Computed values

| Compound | Space group | Theory | Remark | Result |
|---|---|---|---|---|
| SnMgTeO6 | P312 | MACE-MPA-0 (machine-learned potential) | without LO-TO splitting | top optical phonon 631 cm-1 |
| CuCa | R-3m | vdW-DF2 | - | volume 27.6 Å³/atom |
| ZnMgSe2 | I-42d | SCAN+rVV10 | - | theoretical smallest direct gap 2.554 eV |
| RuAsP | Pmn2_1 | PET-OMat-S+D3(BJ) (machine-learned potential) | - | lowest optical phonon at the zone centre (negative if imaginary) 138.2 cm⁻¹ |